When the elementary step *N2H4 → *NH2NH + *H on Rh(211) in the presence of 1.7 adsorbed MeCp per nm² (surface cell area 1.78 nm²) is calculated with harmonic transition-state theory on r2SCAN+rVV10//rev-vdW-DF2 (remark: the same calculation in rev-vdW-DF2 missed its lab check on clean surfaces' barriers; the layer has a lower arrangement that the search missed; any barrier to entering the layer is left out; the slab's lower magnetic state isn't used), the log10 γ (reaction probability per gas-phase collision with the surface, no blocking by the layer, 300 °C) is 0.0.
When an O atom (bonded to 1 In and 2 Ga; 2.77 Å from the defect) at an O vacancy (charge 0; the missing O was bonded to 1 In and 2 Ga; nearest metals Ga at 1.6 Å, Ga at 1.6 Å, In at 2.3 Å, Ga at 3.5 Å and Ga at 3.8 Å) in amorphous oxide with a metal composition of In:Ga:Zn = 2:3:1 is calculated with r2SCAN (remark: such values missed their lab check; a learned potential made the glass; the sign means little, as η is near 1), the C_Q (e²qQ/h) of ¹⁷O is 4.20 MHz and the electric field gradient asymmetry parameter is 0.91.
When the band of the Al-O stretch of O bonded to Al and two Zn (one mode per cell) at the reacting site after the step O-H* + O-AlCl2* → (O)2AlCl* + HCl (earlier: AlCl3 monomer binds at O-H and loses Cl as HCl) on a-InGaZnO4 surface at a coverage of 6.9 OH/nm² (cell area 1.2 nm²) is calculated with r2SCAN+rVV10 (remark: such values missed their lab check in r2SCAN+rVV10; one small patch, and a learned potential made the glass; other bonds also changed, which the equation doesn't show; the product may have lower forms), the ν̃_harm is 827 cm⁻¹.
We ran PBEsol on HSE06 geometries on La-site Ni in A-type La2O3 (charge -2, spin 1/2, about C1 symmetry, nucleus: La with 7 O at 2.37 to 2.75 Å, 4.63 Å from the atom with the most spin) (remark: hardly checked against measurements for such a metal; the isotropic part lacks core polarization) and found that its ¹³⁹La isotropic hyperfine coupling constant is 20.9 MHz and its anisotropic HF constant b of ¹³⁹La (defined by A∥ = a + 2b) is 4.20 MHz.
When an O atom (bonded to 1 Si at 1.60 Å and 1 Hf at 1.93 Å with an angle of 130°; 2.8 Å from the defect's centre; 2.4 Å into the amorphous SiO2 from the SiO2/HfO2 interface nearest the channel's lower face) at interstitial H (charge -1; 2.0 Å into the amorphous SiO2 from the Si0.75Ge0.25/SiO2 interface at the channel's lower face) in a stack of HfO2/SiO2 on s-Si0.75Ge0.25(001) (pseudomorphic to Si) is calculated with r2SCAN ΔSCF on HSE06 geometries (remark: atoms' shifts narrowly missed their lab check; one small model of the interface; the alloy is an ordered stand-in; atoms move off their sites), the O 1s CLS vs. the average BE in the interior of the defect-free a-SiO2 layer atop the channel is -1.88 eV.
We ran r2SCAN+rVV10 on AlEt3 adsorbed on bare β-Si3N4(0001) (coverage 0.67 per nm², intact) (remark: the surface is metastable, as it has a lower form; at best metastable, as a reacted form is lower in r2SCAN+rVV10) and found that its net QTAIM charge of the adsorbate is 0.15 e and its change in vacuum level on adsorption is -1.10 eV.
We ran RPBE ΔSCF on r2SCAN+rVV10 geometries on a Mo atom (in C5MoO5; bonded to 5 C and O, and to 3 Ni of the surface) of reacted Mo(CO)6 (split into C5MoO5 (on Ni) and CO (on Ni)) on bare Ni(111) (coverage 1.20 per nm²) (remark: its lab check passed, but had no case like this; its calibration, in a metal, may not carry over; other products may be lower; less sure for a transition metal in a compound) and found that its BE(Mo 3d5/2) relative to the Fermi edge with single-line experimental calibration is 227.65 eV.
We ran r2SCAN on brittle cleavage along a (111) sheet of Ag solutes occupying Cu lattice sites in Cu (#225) (Ag coverage 2.01 atoms nm⁻² or 1 per 9 primitive 1×1 cells, no net cell charge, cleavage through a 2.06 Å interlayer gap, Ag on the relaxed free surface after separation) and found that its net Bader charge of silver is -0.13 e, its closest Ag-Cu contact is 2.589 Å and its height h_Ag above the highest host surface atom is 0.31 Å.